Calculated properties

PbGaCl3 (space group #12); r2SCAN+rVV10; in-plane electron mass: 0.55 m_e; density of states effective mass for electrons: 1.1 m_e; effective density of states at the conduction band edge at 300 K: 2.8e+19 per cm³; energy offset of the second conduction band from the first: 0.22 eV; m_h: 2.9 m_e; in-plane hole effective mass m*_h,∥: 4.3 m_e
C9H10BrNO4S (space group #2); r2SCAN+rVV10; electric field gradient V_zz at N: -10.0 ×10²¹ V/m²; η_Q(N): 0.35; magnitude of C_Q(N): 4.95 MHz; highest nuclear quadrupole resonance frequency of nitrogen: 4.14 MHz; electric field gradient V_zz at S: 3.48 ×10²¹ V/m²; η_Q(S): 0.10